First-principles data

Within one-shot HSE06 on r2SCAN+rVV10 orbitals and geometries, an unsupported (011) nanosheet comprising 8 cationic layers of orthorhombic Pca21-HfO<sub>2</sub> (polar axis c, with 3 × (O added as a peroxide) on each face per 37 Å² cell) (remark: not checked against measurements; the k-mesh can miss a band edge) is found to have a bulk-based EA of the positively polarized surface of 2.33 eV and an electron affinity of the P− face measured from the bulk E<sub>C</sub> of 3.57 eV. Within HSE06 ΔSCF on r2SCAN+rVV10 geometries, a surface Si atom (bonded to 4 O, and to O of the adsorbate; 0.8 Å below the adsorbate-free surface's top heavy atom) beside intact adsorbed Hf(MeCp)2Me(OMe) on dried amorphous SiO2, with strained, exposed Si and 1.4 free OH per nm² (coverage 0.69 per nm²) (remark: its lab check passed, but had no case like this; one small patch, and a learned potential made the glass; the surface is metastable, as it has a lower form) is found to have a Si 2p3/2 core ionization energy (relative to the vacuum level of the surface with no adsorbate, calibrated using one experimental peak) of 108.94 eV and a Si 2p3/2 chemical shift referenced to the substrate's own Si 2p3/2 line of 0.09 eV. Within HSE06-D3(BJ)//r2SCAN+rVV10, the etch step (*Ge)2(*GeCl)SiCl + HCl(g) → (*Ge)(*GeCl)SiCl2 + *GeH (HCl breaking the Si-Ge back bond; Ge in place of three of the site's Si neighbours) on Si(100)-(2×1), with one Cl on each dimer atom (1.18 nm² cell) (remark: not checked against measurements) is found to have an E<sub>ads</sub> of the reactant (negative if bound) of -0.19 eV and an energy change on forming the product from the separated reactants of 0.29 eV. Within PBEsol on r2SCAN+rVV10 geometries, a short-circuited TiN(111)/Ga<sub>0.67</sub>Sc<sub>0.33</sub>N(0001)/TiN(111) capacitor with a wurtzite film and Ti-terminated electrodes (8 cation planes thick, ordered alloy with zigzag chains of the rarer cation, rock-salt TiN strained to fit the film, single domain) (remark: the same calculation in HSE06 missed its lab check; an interface reacted) is found to have an electron barrier height for polarization directed away from the interface of 1.13 eV, a Schottky barrier for electrons Φ<sub>Bn</sub> (P toward the contact) of 0.45 eV, a hole Schottky barrier height with polarization pointing away from the interface of 1.87 eV and a p-type Schottky barrier with polarisation pointing towards the interface of 2.55 eV. Substitutional arsenic on the hafnium site in HZO [P-1] (an ordered alloy) was studied in r2SCAN with HSE06 band edges (remark: this method missed its lab check on levels), where its E<sub>ZPL</sub> (electron capture, initial charge +1) equals 2.72 eV, its Franck–Condon shift for electron capture at charge +1 equals 1.79 eV, its mean phonon energy E<sub>ph</sub> for capture of an electron by the +1 charge state equals 49 meV, its lower bound on the HR factor for electron capture at charge +1 equals 36.4, its classical NMP barrier (e⁻ capture, initial charge state +1) equals 0.12 eV and its full width at half maximum of the emission band at 300 K for electron capture at charge +1 equals 0.81 eV. Within r2SCAN+rVV10, Ca and Hf co-doped wurtzite Al<sub>0.67</sub>Sc<sub>0.33</sub>N (8.33% and 8.33% of cation sites, respectively) (stress-free, one quasi-random Al24Sc16Hf4Ca4N48 cell) is found to have a piezoelectrically stiffened longitudinal sound velocity along the c axis of 7.37 km s⁻¹. Within r2SCAN ΔSCF on r2SCAN+rVV10 geometries, a C atom (in C8H8O2Ru; bonded to O and Ru; one of 2 alike) of the adsorbed product of the step Ru(chd)(CO)3 → Ru(chd)(CO)2* + CO (chd = 1,3-cyclohexadiene) on hydroxylated α-Al2O3(0001), with 15.3 bridging OH per nm² (coverage 0.73 per nm²) (remark: its lab check passed, but had no case like this; the product may have lower forms) is found to have a C 1s core ionization energy (relative to the vacuum level of the surface with no adsorbate, calibrated using one experimental peak) of 291.13 eV. the reaction Co(tmeda)Cl2* + SiH3* → Co(tmeda)Cl* + SiH3Cl* on Si-terminated CoSi2(111) (tmeda: tetramethylethylenediamine) was studied in rev-vdW-DF2 (remark: this method missed its lab check; only an estimate, as no saddle converged; the top lies below the separated reactants or products), where its energy barrier measured from the isolated adsorbed reactants equals -0.01 eV. Within DD-RSH-CAM, substitutional magnesium on the scandium site in Al<sub>7</sub>ScN<sub>8</sub> [Cm] (an ordered alloy) (remark: a lower state may be missing; this method missed its lab check) is found to have a transition level ε(1+/0) measured from the VBM of 0.83 eV, a transition level ε(1+/0) measured down from the CBM of 5.18 eV, a transition level ε(0/1-) measured from the VBM of 1.44 eV and a transition level ε(0/1-) measured down from the CBM of 4.57 eV. Within r2SCAN+rVV10, the reaction Si-Si + HCl → Si-Cl + H-Si of one molecule with one Si-Si bond in a-SiC:H (42 at.% H, Si<sub>40</sub>C<sub>44</sub>H<sub>60</sub>) (at one 2.39 Å bond picked as typical, with the attacked Si bonded to 1 H, 2 C and 1 Si, and the leaving Si to 2 C and 2 Si at angles of 95°, 115° and 130° to the bond, with the molecule beside it, before it reacts) (remark: the glass is a bond-switching model) is found to have a Bader atomic charge Q of the attacked silicon centre of 2.02 e, an atoms-in-molecules (AIM) net charge of the leaving silicon of 1.65 e, a partial charge (Bader) on the molecule's Cl of -0.32 e and a net Bader charge on the transferring H of 0.30 e. Within HSE06 on r2SCAN geometries, an O atom (bonded to 3 In; 3.33 Å from the defect) at interstitial H (charge +1; as a hydroxyl; nearest metals Ga at 2.3 Å, Ga at 2.3 Å, Zn at 2.5 Å, In at 2.9 Å and In at 3.0 Å) in amorphous InGaZnO4 of low density (5.53 g/cm³) (remark: such values missed their lab check; a learned potential made the glass; includes a lasting rearrangement of the glass) is found to have a ¹⁷O quadrupolar coupling constant C_Q of 4.57 MHz. polar orthorhombic (Pca21) Hf0.5Zr0.5O2 with Ge on 6.25% of the cation sites (clamped to the polar phase's (001) plane at -3% biaxial strain, in its own lowest orientation, one quasi-random Hf15Zr15Ge2O64 cell) was studied in DFT-LDA (remark: not checked against measurements), where its shortest cell edge in the pseudocubic setting equals 4.827 Å, its middle pseudocubic lattice parameter equals 5.058 Å and its long-axis lattice parameter of the pseudocubic cell equals 5.261 Å. wurtzite GaN with Mg on 25% of the cation sites and Mo on 8.33% of the cation sites (stress-free, one quasi-random Ga32Mg12Mo4N48 cell, single domain) was studied in r2SCAN+rVV10 (remark: not checked against measurements; the gap is narrow, which makes responses unsure), where its elastic constant C<sub>11</sub> equals 273 GPa, its elastic constant C<sub>12</sub> equals 114 GPa, its elastic constant C<sub>13</sub> equals 94 GPa, its elastic constant C<sub>33</sub> equals 275 GPa and its elastic constant C<sub>44</sub> equals 74 GPa. The band of the O-H stretch of OH bonded to Ge (3 modes per cell) at the reacting site before the step O-H* + MoO2Cl2 → O-MoO2Cl* + HCl on (OH + H)/Ge(100)-(2×1) with one pair on every dimer and all pairs oriented alike along the row (1.3 nm² cell) was studied in r2SCAN+rVV10, where its mean internuclear distance r of the bonds taking part in the stretch equals 0.965 Å and its Cartesian harmonic force constant k coupling the two atoms along their bond equals 48.8 eV/Å². Within r2SCAN+rVV10 with PBEsol's Born charges and ε∞, rutile TiO2 with 1 Nd for Ti and 1 Ta for Ti in 8 formula units (lowest arrangement found, stress-free, space group P1, the ideal rutile cell's axes a ≤ b, single domain at 0 K and fixed strain) (remark: this method missed its lab check; functionals give different forms of the rutile cell; functionals disagree over twofold along one direction; the cell is polar, so this may be a frozen ferroelectric's response; undoped rutile TiO2 comes out much too soft) is found to have a static relative permittivity ε<sub>r</sub> (lowest principal value) of 50.2, an intermediate principal value of the static permittivity tensor of 68.1 and a largest principal static dielectric constant of 94.2. CoHf<sub>2</sub> [Fd-3m] (r2SCAN structure) was studied in PBEsol + Boltzmann transport with a constant mean free path (remark: the same calculation in r2SCAN missed its lab check), where its normal Hall coefficient at 295 K (low field, negative for n-type conduction) equals -2.35 ×10⁻¹⁰ m³/C. densified glassy SiO<sub>2</sub> with a single Al interstitial (Fermi level at mid-gap) was studied in PBEsol on r2SCAN geometries (remark: not checked against measurements; the glass is a bond-switching model), where its most stable charge state equals 1 e. Within rev-vdW-DF2, the reaction Ru(C6H6)(chd)(g) + 3 [AlH(CH3)2]2(g) → RuAl6(s) + 2 C6H6(g) + 1/2 H2(g) + 5 CH3(g) + 7 CH4(g) (chd: 1,3-cyclohexadiene) (remark: this method missed its lab check, putting depositions too far uphill) is found to have an electronic energy of reaction of 2.94 eV, a Δ<sub>r</sub>G at 200 °C, p<sub>i</sub> = 1 bar for every gas of -3.38 eV, a Δ<sub>r</sub>G at 300 °C, p<sub>i</sub> = 1 bar for every gas of -4.64 eV and a Δ<sub>r</sub>G at 400 °C, p<sub>i</sub> = 1 bar for every gas of -5.86 eV. Within rev-vdW-DF2//PBE0-D3(BJ), the gas-phase reaction SiBrI3 → SiBrI + I2 (remark: not checked against measurements) is found to have a reaction enthalpy at 298 K of 244.1 kJ mol⁻¹. the aqueous cleavage of the Si-O bond of SiF3-OSi(OH)3 (a cluster model of SiO2) by water (helped by F⁻) (3 further explicit waters, etchant at 1 mol/L, associative path) was studied in PBE0-D3(BJ)/SMD//B3LYP-D4 (remark: this method missed its lab check), where its ΔG of the reactant complex vs. separated reactants (25 °C) equals -1.0 kJ mol⁻¹, its relative Gibbs free energy of TS1 (Si-O bond forming and 2 H transfers, 25 °C, separated reactants set to zero) equals 24.4 kJ mol⁻¹, its G<sub>rel</sub> of the intermediate (adduct, 25 °C, separated reactants as reference) equals -29.4 kJ mol⁻¹ and its G(product complex) − G(separated reactants) at 25 °C equals -21.0 kJ mol⁻¹. the intrinsic stacking fault on (111) in a random diamond-cubic Si0.833Ge0.167 alloy (without segregation) was studied in r²SCAN, where its increase in separation across the fault, along the fault normal equals 0.04 Å. An O atom (bonded to 1 H at 1.00 Å, 1 Sn at 1.97 Å and 1 Zn at 2.03 Å; bonded to the added H and Sn; 0.6 Å into the amorphous InGaZnO4 from the interface) at Sn on Ga's site with added H (charge +2; 0.5 Å into the amorphous InGaZnO4 from the interface) in a stack of amorphous Al2O3 on amorphous InGaZnO4 was studied in PBEsol ΔSCF on HSE06 geometries (remark: atoms' shifts narrowly missed their lab check; one small model of the interface; includes a wider rearrangement of the stack; atoms move off their sites), where its defect-induced shift in the O 1s binding energy of the same atom equals 1.21 eV, its O 1s ΔBE, initial-state part (with defect minus without, same atom) equals 0.34 eV and its final-state (screening) contribution to the O 1s binding energy shift relative to the same atom in the defect-free structure equals 0.87 eV. Within rev-vdW-DF2, interstitially dissolved hydrogen just under the stepped (321) face of molybdenum (the most weakly bound atom of an adsorbed layer of 14.4 H atoms/nm² (8 per cell), with the others left on the surface, most stable site 2.15 to 4.3 Å deep) (remark: this method missed its lab check on pure metals) is found to have an energy relative to the H adatom of 1.06 eV. An H atom (neighbours Zn at 1.75 Å (which has 5 O), Ga at 2.13 Å (4 O); nearest O at 2.22 and 2.32 Å) with the most spin in its sphere at interstitial H (charge 0; as H on metal; nearest metals Zn at 1.7 Å, Ga at 2.1 Å, Ga at 2.6 Å, Ga at 2.7 Å and Ga at 3.1 Å) in amorphous phase of In-Ga-Zn-O with 1:4:1 cation stoichiometry was studied in HSE06 on r2SCAN geometries (remark: a learned potential made the glass; this form is never the stable one in HSE06), where its integrated s spin density within the atom's PAW sphere equals 0.279 electrons. Within rev-vdW-DF2, the surface reaction CH<sub>3</sub>C(CH)OH* + O* ⟶ CH<sub>3</sub>C(C)OH* + OH* on the Ru(0001) slab is found to have a d<sub>TS</sub>(C-H), breaking bond of 1.47 Å, a d<sub>TS</sub>(H-O), forming bond of 1.31 Å, an imaginary frequency of the transition state (magnitude, rigid slab) of 1491 cm⁻¹, a Q<sub>ads</sub>^TS (Bader, net) of -0.94 e and a zero-point energy correction to the forward activation energy of -0.13 eV. The reaction Al* + 3 F* + 2 Ga(NMe2)3(g) → Al vacancy + AlF(NMe2)2(g) + 2 GaF(NMe2)2(g) at a top Al atom (originally bonded to 4 F and 2 O) on amorphous AlOF (in a rebuilt form of the surface, 1.39 nm² cell) was studied in rev-vdW-DF2//r2SCAN+rVV10 (remark: r2SCAN+rVV10 missed its lab check on which materials etch; one site of one small amorphous model), where its ΔE<sub>rxn</sub> per atom removed (overall reaction) equals 5.20 eV. Within HSE, missing oxygen atom in amorphous In-Ga-Zn oxide with In, Ga and Zn in the atomic ratio 4:1:1 (mean over 4 sites with 3 In + 1 Ga around the O site) (remark: a learned potential made the glass; not checked against measurements) is found to have an E<sub>a</sub>,min (single vacancy hop, q = +2) of 0.52 eV. Within HSE06 (relaxed in HSE06), Cl_i in a-Ga-Zn-O (Ga:Zn = 1:2) (at a site where it rests at charge -1 as a chloride ion, with Cl bonded to Zn at 2.41 Å, Zn at 2.42 Å, Zn at 2.47 Å, Fermi level at the conduction band minimum, against ½Cl2) (remark: a learned potential made the glass; not checked against measurements; one site in one model) is found to have a charged-state formation energy (q = -1) of -1.78 eV. Within r²SCAN, substitutional tantalum on the titanium site in macedonite (lead titanate) is found to have an unpaired electron count at charge +1 of 0.0 and an unpaired electron count at charge 0 of 1. Within rev-vdW-DF2 on r2SCAN+rVV10 geometries, the reaction Si-H + H2S → Si-SH + H2 of one molecule with one Si-H bond in hydrogenated amorphous SiCN with 39 atomic percent hydrogen (simulated as Si<sub>36</sub>N<sub>22</sub>C<sub>28</sub>H<sub>54</sub>) (at one 1.49 Å bond picked for a low transition state, with the attacked Si bonded to 1 H, 2 N and 1 C, and the leaving H to 1 Si) (remark: not checked against measurements; the glass is a bond-switching model) is found to have an E(pre-reaction complex) − E(empty glass) − E(free molecule) of -0.50 eV. Within detailed balance with unit sticking on rev-vdW-DF2, NO/Cu(111) (remark: this method missed its lab check on binding energies) is found to have a log₁₀ of the desorption rate coefficient in s⁻¹ at 200 °C of 3.5, a log₁₀ of the desorption rate coefficient in s⁻¹ at 300 °C of 5.7 and a log₁₀ of the desorption rate coefficient in s⁻¹ at 400 °C of 7.2. Within PBEsol on r2SCAN+rVV10 geometries, anatase-structured TiO<sub>2</sub> ((100) film at -2% biaxial strain, space group Imma, the ideal anatase cell's axes) (remark: this method missed its lab check) is found to have an optical relative permittivity parallel to a of 6.66, an electronic dielectric constant ε<sub>∞</sub> along b of 7.06 and a high-frequency relative permittivity parallel to the c axis of 6.20.